Calculated properties

* ZrTeSe, ultrathin sheet: MACE-MPA-0 (machine-learned potential) mixing energy relative to isostructural ZrSe2 and ZrTe2 sheets 14.42 meV atom⁻¹
* Zr2TeSe3, ultrathin sheet: MACE-MPA-0 (machine-learned potential) mixing energy relative to isostructural ZrSe2 and ZrTe2 sheets 0.506 meV atom⁻¹